First-principles data

r2SCAN meta-GGA gives CdAsO2F (P21/m) an average QTAIM charge of Cd of 1.42 e, an average QTAIM charge of As of 1.80 e, an average QTAIM charge of O of -1.22 e and an average QTAIM charge of F of -0.78 e.
r2SCAN meta-GGA gives MgPd3Au3 (P63/m) an average QTAIM charge of Mg of 1.62 e, an average QTAIM charge of Pd of -0.30 e and an average QTAIM charge of Au of -0.24 e.
r2SCAN+rVV10 gives LiEuPSe₄ (Ama2, No. 40) an average QTAIM charge of Li of 0.89 e, an average QTAIM charge of Eu of 1.50 e, an average QTAIM charge of P of 0.48 e and an average QTAIM charge of Se of -0.72 e.
r2SCAN meta-GGA predicts that NaNbSeS (P6₃mc, No. 186) has an average QTAIM charge of Na of 0.84 e, an average QTAIM charge of Nb of 1.45 e, an average QTAIM charge of Se of -1.07 e and an average QTAIM charge of S of -1.22 e.
r2SCAN meta-GGA gives LaZn₇Al₅ (Imm2, No. 44) an average QTAIM charge of La of 1.34 e, an average QTAIM charge of Zn of -0.52 e and an average QTAIM charge of Al of 0.46 e.
r2SCAN+rVV10 gives Ba₂AlGeP (P2₁/m, No. 11) an average QTAIM charge of Ba of 1.30 e, an average QTAIM charge of Al of 1.45 e, an average QTAIM charge of Ge of -2.07 e and an average QTAIM charge of P of -1.98 e.
r2SCAN+rVV10 predicts that K3CeY3Te8 (R-3m) has an average QTAIM charge of K of 0.80 e, an average QTAIM charge of Ce of 1.71 e, an average QTAIM charge of Y of 1.87 e and an average QTAIM charge of Te of -1.22 e.
r2SCAN meta-GGA predicts that Ni₂RhGe (P4/mmm, No. 123) has an average QTAIM charge of Ni of 0.05 e, an average QTAIM charge of Rh of -0.44 e and an average QTAIM charge of Ge of 0.34 e.
r2SCAN meta-GGA predicts that TbPd₂Si₂ (I4/mmm, No. 139) has an average QTAIM charge of Tb of 1.67 e, an average QTAIM charge of Pd of -0.83 e and an average QTAIM charge of Si of -0.01 e.
r2SCAN+rVV10 gives Tm5Bi3 (Pnma) an average QTAIM charge of Tm of 1.15 e and an average QTAIM charge of Bi of -1.88 e.
r2SCAN meta-GGA gives MgAu₃Zn₂ (P4/mmm, No. 123) an average QTAIM charge of Mg of 1.63 e, an average QTAIM charge of Au of -0.94 e and an average QTAIM charge of Zn of 0.60 e.
r2SCAN meta-GGA gives ZrNbSi₂ (Pmc2₁, No. 26) an average QTAIM charge of Zr of 1.39 e, an average QTAIM charge of Nb of 0.84 e and an average QTAIM charge of Si of -1.12 e.